Calculated properties

compound	symmetry	case	method	remark	result
hafnium mononitride	-	(11-20) film, film thickness ~8 Å	HSE12	-	theoretical bandgap 0.00 eV
Sc<sub>3</sub>O(11-20) surface	P6<sub>3</sub>22	11.1 Å thin film	GGA-PBEsol	-	surface energy γ 1.60 J/m^2
MnCoS<sub>3</sub>(100) surface	P2<sub>1</sub>/m	11.3 Å thin film	r²SCAN	-	density of states within about 0.2 eV of the Fermi energy 0.260 states/eV per atom; spin polarization around the Fermi energy 99.55 %; maximum atom-resolved spin moment 3.743 Bohr magnetons
CdZnCu<sub>2</sub>Pt<sub>4</sub>Sc<sub>8</sub>	P2/m	-	optPBE-vdW	-	density of states within about 0.4 eV of the Fermi energy 0.683 states/eV per atom
PtPd<sub>5</sub>Ge<sub>3</sub>	Amm2	-	PET-OMat-S (machine-learned potential)	-	enthalpy of formation -0.52 eV/atom
MoVC2	-	(10-10) film, about 10 Å thick, with B for the outermost C	HSE	-	WF 4.82 eV
Cr2Hf2C3	R3m	-	SevenNet-l3i5 (machine-learned potential)	doubtful: it relaxed to a cell whose proportions differ from the given one's by over 8%	elastic stiffness coefficient c<sub>44</sub> 106.2 GPa; isotropic Poisson ratio (VRH) 0.326
Zr6MnInBi	P-6	-	GGA-PBEsol	-	enthalpy of formation -0.30 eV/atom